amorphous InGaZnO4, In atom (bonded to 5 O; 2.52 Å from the defect) at interstitial H (charge +1; as a hydroxyl; nearest metals In at 2.5 Å, Ga at 2.6 Å, Ga at 2.7 Å, Zn at 2.7 Å and In at 3.0 Å)
functional: DFT-r2SCAN
remark: not checked against measurements; a learned potential made the glass; without the cell's charged background, about 0.2 eV higher per unit of positive charge; with the core hole its sign may differ
initial-state In 1s binding-energy shift (relative to its element's mean in the defect-free film): 0.31 eV
initial-state In 1s binding-energy shift (relative to the same atom without the defect): 0.48 eV